{"compound": "WMoGe2Si2", "space_group": "Cm", "system": "+2% biaxial strain in the (001) plane, other dimensions held", "method": "DFT-PBEsol", "mean distance to the nearest neighbour [Å]": 2.632, "shortest distance from W to its first shell of neighbours [Å]": 2.593, "longest distance from W to its first shell of neighbours [Å]": 2.783}
{"compound": "Cu6S5Se", "space_group": "Cm", "method": "DFT (LDA)", "density of states within about 0.4 eV of the Fermi level [states/eV per atom]": 0.342}